r2SCAN+rVV10 gives stannite Cu$_2$ZnGeTe$_4$ a per-atom electron population of the occupied Ge(4p) states of 2.4, a per-atom electron population of the occupied Te(5s) states of 1.8, a mean energy of the filled tellurium 5s states measured from the Fermi level of -11.92 eV, a per-atom electron population of the occupied Te(5p) states of 4.6 and a mean energy of the filled tellurium 5p states measured from the Fermi level of -3.45 eV.
r²SCAN predicts that LaYMg$_2$Ni$_8$ (R3m) has an elastic shear modulus of 55.1 GPa, an E-modulus of 144 GPa, a negative ratio of transverse to axial strain of 0.31, a mass density of 7.19 g cm⁻³, a bulk modulus of 125 GPa and a universal elastic anisotropy index of 0.16.